First-principles data

Crystal, Space group, Theory, Density ρ [g cm⁻³], Decomposition energy (negative if stable) [meV atom⁻¹], Cohesive energy per atom [eV atom⁻¹], experimental value
phosphorus(V) oxide, Fdd2, r²SCAN, 2.66, 7, 5.11, "density 2.72 g/cm³ (O-form, orthorhombic); P2O5 (hexagonal, R3c): cohesive energy 4.9512 eV per atom (0 K)"